r²SCAN+rVV10 predicts that a surface O atom (bonded to 3 Hf; 3.9 Å below the adsorbate-free surface's top heavy atom) beside reacted F2 (split into 2 × F (on Hf)) on a-HfO$_2$ with OH coverage of 6.7 nm⁻² (surface coverage 0.84 nm⁻²) (remark: one small patch, and a learned potential made the glass; other products may be lower) has a shortest O–Hf bond length of 2.02 angstrom and a longest O–Hf bond length of 2.16 angstrom.